Compound & Symmetry & System & Theory & Result \\
\hline
Ba₂RhPdSn₄ & #38 & (100)-plane biaxial strain: +3% & r2SCAN & longest distance from Pd to its first shell of neighbours 2.796 Å; strain normal to the (100) plane -3.047 % \\
K₅PtCuO₂ & #123 & same cell size and shape as K₅PtAuO₂ & PBEsol & elastic constant C44 7.90 GPa; Poisson's ratio (Hill average) 0.276; longitudinal speed of sound in a polycrystal 3.566 km/s; transverse speed of sound in a polycrystal 1.983 km/s; elastic Debye temperature 216.5 K \\
In₂F₃ & #12 & - & DD-r2SCANH & computed smallest direct gap 3.556 eV \\
Mg₃S₂Te & #164 & -2% uniaxial strain parallel to [112̄0] & PBEsol & energy relative to the unstrained cell 2.589 meV/atom; uniaxial stress, positive in tension -2.060 GPa \\